DFT results

GeSi2 (space group #156), aluminum-for-silicon substitution (next to 4 Si), 1 of 16 replaced
functional: r²SCAN
remark: doubtful
total spin magnetic moment of the cell: 0.218 μ_B
max. atomic spin moment ms: 0.012 μ_B

K2BiNbO6 (space group #225), zirconium-for-bismuth substitution, 1 of 4 replaced
functional: r²SCAN
remark: doubtful
total spin magnetic moment of the cell: 0.328 μ_B
max. atomic spin moment ms: 0.027 μ_B

LaGaTe3 (space group #156), neutral missing lanthanum atom, 35-atom supercell
functional: PBE+D3(BJ)
remark: doubtful
total spin magnetic moment of the cell: 0.454 μ_B
max. atomic spin moment ms: 0.104 μ_B

InGaS3 (space group R3c), neutral Ga vacancy, 40-atom cell
functional: PBEsol
remark: doubtful
total spin magnetic moment of the cell: 0.351 μ_B
max. atomic spin moment ms: 0.045 μ_B

Ge5Si9 (space group #1), neutral missing germanium atom (site 1 of 5), 28-atom supercell
functional: PBE
remark: doubtful
total spin magnetic moment of the cell: 0.445 μ_B
max. atomic spin moment ms: 0.068 μ_B

GeSiO4 (space group #5), aluminum-for-silicon substitution, with 12.5% aluminum
functional: PBE+rVV10L
total spin magnetic moment of the cell: 1.004 μ_B
max. atomic spin moment ms: 0.207 μ_B

Ge3Si3N8 (space group #166), sulfur-for-nitrogen substitution (next to 3 Ge and 1 Si), 1 of 16 replaced
functional: PBEsol
remark: doubtful
total spin magnetic moment of the cell: 0.000 μ_B
max. atomic spin moment ms: 0.000 μ_B

BiCrO3 (space group R32), neutral Bi vacancy, 30-atom cell
functional: AM05
total spin magnetic moment of the cell: 15 μ_B
max. atomic spin moment ms: 2.380 μ_B

beta-gallium(III) selenide, neutral missing gallium atom (site 1 of 2), 30-atom supercell
functional: PBEsol
remark: doubtful: the moment doesn't fit the electron count, so bands are partly filled on this k-mesh
total spin magnetic moment of the cell: 0.790 μ_B
max. atomic spin moment ms: 0.090 μ_B

manganese phosphorus trisulfide (MnPS3) (space group #12), germanium-for-manganese substitution, 1 of 6 replaced
functional: LDA
total spin magnetic moment of the cell: 5 μ_B
max. atomic spin moment ms: 4.299 μ_B

GeHfO4 (space group #186), bismuth-for-germanium substitution, 1 of 6 replaced
functional: rSCAN
total spin magnetic moment of the cell: 1 μ_B
max. atomic spin moment ms: 0.229 μ_B

CdMgTe2 (space group P3m1), Sb substituting for Te (next to 1 Cd and 3 Mg), 1 in 18
functional: r²SCAN0
remark: doubtful
total spin magnetic moment of the cell: 1 μ_B

lutetium fluoride (LuF3) (space group #165), neutral missing fluorine atom (next to 6 F and 3 Lu), 24-atom supercell
functional: PBE
total spin magnetic moment of the cell: 1 μ_B
max. atomic spin moment ms: 0.193 μ_B

Rb2SBr3I3 (space group #160), strontium-for-rubidium substitution (site 1 of 2), with 25% strontium
functional: revPBE+D3(BJ)
remark: doubtful
total spin magnetic moment of the cell: 0.097 μ_B
max. atomic spin moment ms: 0.040 μ_B

WMo3Se8 (space group #25), neutral selenium on the molybdenum site (site 1 of 3), 24-atom supercell
functional: HSE06
remark: doubtful
total spin magnetic moment of the cell: 0.500 μ_B
max. atomic spin moment ms: 0.562 μ_B

PZT 50/50 (Pb2ZrTiO6) (space group #107), bismuth-for-lead substitution, with 25% bismuth
functional: SCAN
remark: doubtful
total spin magnetic moment of the cell: 0.251 μ_B
max. atomic spin moment ms: 0.415 μ_B